Simulation summary

Im-3m Nb (110)/Fm-3m CaS (100); r2SCAN+rVV10; shortest distance across the interface: 2.62 angstrom; interface dipole barrier: 2.44 eV
Fm-3m Au(100) on I41/amd ScPO4(110); r2SCAN+rVV10; shortest distance across the interface: 2.63 angstrom; interface dipole barrier: 0.480 eV
Fm-3m ScS (100)/Fd-3m Si (100); r2SCAN+rVV10; shortest distance across the interface: 2.82 angstrom; interface dipole barrier: -1.88 eV
P63/mmc Zn (0001)/Pmc21 AlGaN2 (110) [wurtzite (10-10)], fit 3; r2SCAN+rVV10; shortest distance across the interface: 1.97 angstrom; interface dipole barrier: 0.0546 eV
Pm-3m TmMg (110)/Fm-3m CdF2 (110); r2SCAN+rVV10; shortest distance across the interface: 2.00 angstrom; interface dipole barrier: 0.139 eV
I4/mcm TiSb2(112) on F-43m BP(111)A, fit 3; r2SCAN+rVV10; shortest distance across the interface: 2.24 angstrom
P63/mmc Cd (0001)/I-42m Zr3GeO8 (101); r2SCAN+rVV10; shortest distance across the interface: 2.43 angstrom; interface dipole barrier: 0.580 eV
Pm-3m FeCo (110)/Fm-3m NaCl (100); r2SCAN+rVV10; shortest distance across the interface: 2.83 angstrom; interface dipole barrier: 1.51 eV
Fm-3m Ir (111)/Fd-3m ZnAl2S4 (110); r2SCAN+rVV10; shortest distance across the interface: 2.27 angstrom; interface dipole barrier: 0.400 eV
Fm-3m Ag(111) on F-43m BeS(100), fit 2; r2SCAN+rVV10; shortest distance across the interface: 2.41 angstrom; interface dipole barrier: -0.292 eV
Pm-3m FeCo (110)/P42/mnm SnO2 (100); r2SCAN+rVV10; shortest distance across the interface: 1.89 angstrom; interface dipole barrier: -1.08 eV
I4/mmm Gd2BiO2(101) on Pbca HfO2(010); r2SCAN+rVV10; shortest distance across the interface: 2.04 angstrom; interface dipole barrier: -1.50 eV
P4/mmm TiAl (101)/Pnma MoO3 (100); r2SCAN+rVV10; shortest distance across the interface: 1.84 angstrom; interface dipole barrier: -2.16 eV
Fd-3m YNi2 (111)/P63/mmc BN (0001); r2SCAN+rVV10; shortest distance across the interface: 2.05 angstrom; interface dipole barrier: 1.09 eV
P63/mmc Ta2GaC (0001)/Fm-3m CdF2 (110); r2SCAN+rVV10; shortest distance across the interface: 1.99 angstrom; interface dipole barrier: 1.31 eV
Fddd TiSi2 (010)/Pm-3m BaSnO3 (100); r2SCAN+rVV10; shortest distance across the interface: 1.66 angstrom; interface dipole barrier: 0.626 eV
Pm-3m KZnF3 (100)/Fd-3m Ge (100); r2SCAN+rVV10; shortest distance across the interface: 2.24 angstrom; interface dipole barrier: -0.373 eV
Pm-3m SrMg (110)/R-3c Al2O3 (0001); r2SCAN+rVV10; shortest distance across the interface: 2.47 angstrom; interface dipole barrier: 0.199 eV
Pm-3m ScPd3 (111)/P63mc AlN (11-20); r2SCAN+rVV10; shortest distance across the interface: 2.16 angstrom; interface dipole barrier: 0.323 eV
Fm-3m TaN (100)/Pnma CaTiO3 (001); r2SCAN+rVV10; shortest distance across the interface: 2.00 angstrom; interface dipole barrier: -0.459 eV
P63/mmc MnAs (10-11)/P63/mmc BN (0001), fit 2; r2SCAN+rVV10; shortest distance across the interface: 2.58 angstrom; interface dipole barrier: 1.11 eV
Pnma Ni3B (010)/R-3m Sb2Te3 (0001); r2SCAN+rVV10; shortest distance across the interface: 2.45 angstrom; interface dipole barrier: 0.532 eV
R-3m Bi3Se4 (0001)/R-3m CdCl2 (0001); r2SCAN+rVV10; shortest distance across the interface: 3.55 angstrom; interface dipole barrier: 0.0344 eV
P63/mmc NiAs (10-10)/Fm-3m NaCl (100); r2SCAN+rVV10; shortest distance across the interface: 3.16 angstrom; interface dipole barrier: 0.248 eV